ωB97M-V/SMD//B3LYP-D4 gives the intermediate in the aqueous cleavage of the Si-H bond of Si(SiH3)F2-H (a cluster model of silicon) by HF with H3O⁺ (3 further explicit waters, etchant at 1 mol/L, its parts already together, associative path; at this point: adduct) a Si-H WBO (bond to leaving group) of 0.87, a central Si atomic charge (IAO) of 1.35 e and a q_IAO(leaving H) of -0.21 e. ωB97X-D3(BJ) predicts that the reaction Ir(hfac)(CO)2 + N2H4 → Ir(NH2NH)(CO)2 + Hhfac in the gas phase (Hhfac: hexafluoroacetylacetone (enol), hfac: hexafluoroacetylacetonate) has a singlet TS entropy with respect to the isolated reactants (step 1 of 2, 298 K, 1 bar) of -170.8 J/(mol K) and a zero-point correction to the barrier measured from the separated reactants for step 1 of 2 on the singlet pathway of 5.8 kJ mol⁻¹. HSE06-D3(BJ)//r²SCAN+rVV10 predicts that the reaction O-SiH3* + O → O-SiH2* + OH (hydrogen abstraction by a radical; following O-H* + SiH3(NiPr2) → O-SiH3* + HNiPr2; the grafted Si is bonded to one O of the surface) on (101) surface of α-cristobalite SiO2 with 4.9 Q³ silanols per nm² (simulation cell of area 1.63 nm²) (remark: not checked against measurements; its electronic state is in doubt; no saddle was found) has an overall E_a (max. rise from any state to a later state, incl. desorption) of 0.41 eV. optB88-vdW on rev-vdW-DF2 geometries gives an ordered monolayer of the alcohol C4H10O (R-OH → RO* + H*, R = butyl, H* on a surface anion) on clean β-Ga2O3(010) slab (grafting density 1.46 molecules/nm², 1 per simulation cell) (remark: this kind of calculation missed its lab check; such changes were mostly too negative; includes a rearrangement of the surface) a ΔWF upon coating (vacuum-level offset, band bending not included) of -0.17 eV. DFT-r2SCAN predicts that an O vacancy holding one H in amorphous In-Ga-Mg oxide (In:Ga:Mg = 1:1:1) (mean over sites) (remark: a learned potential made the glass; not checked against measurements; leaves out levels buried in the valence band, so may be too shallow; some of its traps are shallow in r2SCAN, and may ionise in a larger cell) has an ε_def − E_CBM (occupied Kohn-Sham level), q = -1 of -0.56 eV. HSE06 on r²SCAN geometries predicts that an O atom (bonded to 2 In and 2 Zn; 3.33 Å from the defect) at interstitial H (charge +1; as a hydroxyl; nearest metals In at 2.6 Å, In at 2.6 Å, In at 2.6 Å, In at 2.8 Å and Zn at 2.8 Å) in amorphous In-Zn mixed oxide with a molar In-to-Zn ratio of 5:1 (remark: such values missed their lab check; a learned potential made the glass; includes a lasting rearrangement of the glass) has a ¹⁷O C_Q of 2.60 MHz. DFT-PBEsol gives a single W atom adsorbed on the Rh(111) surface at a biaxial tensile strain of 3% (remark: the same calculation in r2SCAN+rVV10 missed its lab check on metal adatoms) an E_ads (vs. isolated atom, negative = bound) of -7.664 eV. optB86b-vdW on r²SCAN geometries predicts that Mn_i in TiTaN2 (I4_1/amd) (chemically ordered alloy) (remark: not checked against measurements) has a dissolution energy of Mn, referenced to bulk Mn of 5.65 eV. rev-vdW-DF2 gives the band of the Si-C stretch of CH bonded to two C and Si (mixed with the motion of the slab's own bonds; one mode per cell) at the reacting site after the step Si-H* + CoCp2 → Si-C5H5* + CoH(C5H5) on Si(100)-(2×1)-H phase with all dimers doubly occupied as H–Si–Si–H (simulation cell of 1.2 nm²) (remark: the product may have lower forms; less sure, as it couples to atoms that were held) a harmonic frequency of 441 1/cm. r²SCAN+rVV10 gives a supported Zn_4 cluster on a single layer of MoS2 (lowest-energy structure lying parallel to the surface) a shortest Zn-Zn distance in the cluster of 2.59 angstrom, a closest contact with a surface S atom of 2.85 angstrom, a Bader charge transfer from the cluster to the support (positive when the cluster loses electrons) of 0.55 e, a sum of the Hirshfeld spin moments of the cluster atoms of 0.0 μB and a cluster/support interaction energy with the isolated cluster kept at its adsorbed geometry (positive for attraction) of 1.30 eV. transition-state theory on r²SCAN+rVV10 with PBEsol's prefactor predicts that an antimony adatom on hafnium (0001) (remark: this method missed its lab check on barriers; the slab's magnetism may be an artefact) has a k_hop per path along the easiest direction (T = 25 °C) of 2.6e+10 s⁻¹ and a k_hop per path along the easiest direction (T = 100 °C) of 5.9e+10 s⁻¹. DFT-r2SCAN predicts that O_N in Si2N2O (Cmc2_1) (μ_tot(q = -1) = 0 μB, μ_tot(q = -2) = 1 μB, q = -2 in a metastable atomic configuration) (remark: one charge is never the lowest (negative U); one charge would lose its carrier to a band; such values missed their lab check) has a Franck–Condon energy E_FC in final charge state -1, from the ground-state geometry of initial charge state -2 of 1.83 eV, a Huang–Rhys S of the final charge state -1 after a vertical transition at the geometry of charge state -2 of 49, an effective harmonic phonon energy of the q = -1 potential energy curve in the -1/-2 configuration coordinate diagram of 34 meV, an effective harmonic phonon energy of the q = -2 potential energy curve in the -1/-2 configuration coordinate diagram of 29 meV and a luminescence band width at 0 K for capture of a hole by the defect with charge -2 of 0.64 eV. DFT-PBEsol predicts that a single Mn atom adsorbed on the Au(111) surface at a biaxial tensile strain of 1.5% (remark: not checked against measurements) has a ΔE_hop, easy direction of 0.071 eV and an energy barrier for the exchange mechanism with a surface atom of 0.598 eV. RPBE//rev-vdW-DF2 gives the reaction Ru(C6H6)(tmm)* → Ru(cyclo[CCHCHCHCHCH])(tmm)* + H* on Ru(0001) precovered with 7.5 NH per nm² (1.59 nm² cell, tmm: trimethylenemethane) (remark: the layer has a lower arrangement that the search missed; the barrier may be too high, as the path starts above the reactants' lowest state; the reactant is unbound in this method, so this means little) a reaction barrier measured from the adsorbed reactant of 0.35 eV. DFT-HSE06 gives Ti_Si–C_i in 4H-SiC (P6_3mc) (4H polytype, charge +1, spin 1/2, on the quasi-cubic site of Si, about Cs symmetry, nucleus: Si with 4 C at 1.86 to 1.93 Å, 4.54 Å from the atom with the most spin) (remark: this charge is never the stable one; the isotropic part lacks core polarization) a weakest principal silicon-29 hyperfine coupling of -30.3 MHz, an intermediate-magnitude principal value of the ²⁹Si hyperfine tensor of -30.8 MHz and a ²⁹Si HF tensor principal value A_ii (largest in magnitude) of -41.7 MHz. HISS gives Cl on O's site in amorphous Ga-Zn oxide (Ga:Zn = 5:1) (mean over sites) (remark: a learned potential made the glass; not checked against measurements) a Fermi level, counted upwards from the conduction band minimum, at which the ion takes two electrons and parts into a neutral O vacancy and a distant ion (charge +1) of -0.77 eV. r²SCAN+rVV10 predicts that TiO2 (anatase, 16 f.u.) with Ti partially replaced by 1 Be and 2 Ta (most stable of the configurations tested, unstressed, P1 space group, axes in the ideal anatase setting with a ≤ b) (remark: this method missed its lab check; the cell is polar, so this may be a frozen ferroelectric's response) has a soft-mode fraction of the ionic dielectric tensor component ε_ion,aa of 0.23 and a soft-mode share of the c-axis lattice permittivity of 0.18. r²SCAN+rVV10 gives a surface Zn atom (bonded to 5 O; 3.2 Å below the adsorbate-free surface's top heavy atom) beside the adsorbed product of the step O-H* + O-AlMeCl* → (O)2AlCl* + CH4 (earlier: AlMe2Cl monomer binds at O-H and loses Me as CH4) on amorphous InGaZnO4 with a surface OH density of 6.9 nm⁻² (adsorbed at a surface density of 0.86 × 10¹⁴ per cm²) (remark: one small patch, and a learned potential made the glass; the surface is metastable, as it has a lower form; the product may have lower forms) a Zn-O bond length (min) of 1.95 angstrom and a maximum bond distance r_max(Zn–O) of 2.27 angstrom. DFT-HSE06 predicts that indium interstitial near the heterointerface of an amorphous HfO2 film on amorphous InGaZn4O7 (0.4 Å inside a-HfO2 from interface 1, O coordination number 4 (q = +3) and 3 (q = +1)) (remark: one site in one model; one charge is only metastable; includes a wider rearrangement of the stack; the defect moves or rebonds away from this site; not converged with the cell's size; its depth differs with its charge; this method missed its lab check) has a Fermi level above the amorphous InGaZn4O7 VBM at which charge states +3 and +2 have equal formation energy of 3.93 eV, a depth of the (+3/+2) defect level below the conduction band edge of amorphous InGaZn4O7 of -1.46 eV, a Fermi level above the amorphous HfO2 VBM at which charge states +3 and +2 have equal formation energy of 3.64 eV, a depth of the (+3/+2) defect level below the conduction band edge of amorphous HfO2 of 1.91 eV, a Fermi level above the amorphous InGaZn4O7 VBM at which charge states +3 and +1 have equal formation energy of 3.23 eV and a depth of the (+3/+1) defect level below the conduction band edge of amorphous InGaZn4O7 of -0.75 eV. PBEsol on HSE06 geometries predicts that Nb_Si in zinc-blende Si0.5Ge0.5 (F-43m) (an ordered alloy, charge 0, spin 1/2, about D2d symmetry, nucleus: Si with 4 Ge at 2.39 to 2.40 Å, 7.85 Å from the atom with the most spin, mean of 8 alike) has an integrated spin magnetization in the atom's Voronoi volume of 0.001 electrons. r²SCAN+rVV10 predicts that a bilayer of GaSe-type GaInSe2 (Se-Ga-In-Se from the bottom) sliding from AbbA BaaB to AbbA CbbC stacking (sites lettered from the bottom, anions in capitals) (remark: not checked against measurements; rough, as the fitted sliding curve is poor) has a sliding energy barrier per cell from AbbA BaaB stacking of 16.13 meV per unit cell, a sliding barrier per area (out of AbbA BaaB stacking) of 1.242 meV/Å² and an E_b,slide out of AbbA CbbC stacking of 14.51 meV per unit cell. DFT-HSE06 gives a Ga dangling bond (backed by three N) with added NH2 near the interface of Al2SiO5 on GaN(0001) (Ga-face GaN(0001)/Al2SiO5, interface no. 1, 0.8 Å on the GaN side) (remark: one site in one model; the passivant also bonds to other atoms) a net spin moment, q = +2 of 0.00 μB. DFT-PBEsol predicts that random substitution of silicon by magnesium in NiSi (Pnma) (Si-site fraction 24%, overall site fraction 12.0/100) (remark: a cell changed shape, which a film might not allow) has a typical spacing from one magnesium atom to the closest other magnesium atom of 2.99 angstrom, a typical shortest Mg–Si distance for each Mg atom of 2.76 angstrom, a typical shortest Mg–Ni distance for each Mg atom of 2.44 angstrom, a typical spacing from one silicon atom to the closest other silicon atom of 2.66 angstrom, a typical shortest Si–Ni distance for each Si atom of 2.24 angstrom and a typical spacing from one nickel atom to the closest other nickel atom of 2.53 angstrom. r²SCAN ΔSCF on r²SCAN+rVV10 geometries predicts that a surface O atom (bonded to 2 H and Hf; donating 2 H bonds to Cl; 0.2 Å above the adsorbate-free surface's top heavy atom) beside intact adsorbed WCl6 on amorphous HfO2 with a surface OH density of 6.7 nm⁻² (adsorbed at a surface density of 0.84 × 10¹⁴ per cm²) (remark: its lab check passed, but had no case like this; one small patch, and a learned potential made the glass; at best metastable, as a reacted form is lower; a bond of the surface opens) has a binding energy E_b of the oxygen 1s level with respect to the vacuum level of the surface without adsorbates (calibrated to one measured line) of 537.71 eV, a ΔBE(O 1s) vs. the substrate peak of 3.36 eV, an initial-state contribution to the O 1s core-level shift relative to the substrate peak of 1.88 eV and a final-state component of the O 1s CLS (referenced to the substrate line) of 1.48 eV.